- Co18Au20Ge3 (space group I4/mmm), (001) surface: DFT-r2SCAN surface energy σ 0.93 J m⁻²